First-principles data

formula; symmetry; case; functional; remark; γ_surf [J m⁻²]
BaFeP; P4/nmm; (100) surface, 17.1 Å film; HSE06; doubtful: it includes the strain energy of another functional's geometry; 1.05
rhombohedral Fe3Ni5 (11-20); R3m; 4.9 Å film; PET-OMat-S (machine-learned potential); -; 2.37
tetragonal Cd2OTe (1 1 0); I-42d; 6.1 Å film; r2SCAN; -; 0.44
rhombohedral Ga3Al2P2Sb3 (11-20); R3m; 8.3 Å film; PBEsol; -; 0.56
monoclinic Rb2ZrCl4Br2 (0 1 0); C2/m; 10.9 Å film; LDA; doubtful: it includes the strain energy of another functional's geometry; 0.12
orthorhombic Pd5Sn (1 0 0); Cmmm; 8.0 Å film; PBEsol; -; 1.64
BaCuAs; P213; (001) surface, 9.9 Å film; r2SCAN; -; 0.64
tetragonal Mg2CdZnO4 (1 0 0); I-42m; 9.4 Å film; r2SCAN+D3(BJ)-ATM; -; 2.72
Ti6PtTe2; P-62m; (10-10) surface, 12.5 Å film; HSE06; doubtful: it includes the strain energy of another functional's geometry; 1.44
orthorhombic V11Co (0 0 1); Immm; 12.3 Å film; MEAM (force field); -; 2.58
orthorhombic InAlBP3 (1 0 0); Pmn21; 11.1 Å film; PET-OMat-S (machine-learned potential); -; 0.52
Hf2GaN; R3m; (11-20) surface, 4.8 Å film; r2SCAN; -; 1.97